First-principles data

Q: What does RPBE give for Bi diffusion along the Σ5 (310)[001] symmetric tilt grain boundary in fcc Cu (remark: the same calculation in r2SCAN missed its lab check)?
A: The Bi interstitial(cy) energy relative to the Bi ground-state configuration there is 0.32 eV.